{"compound": "SrOs4B4", "space_group": "P42/n", "method": "DFT-PBE", "calculated E_g [eV]": 0.00}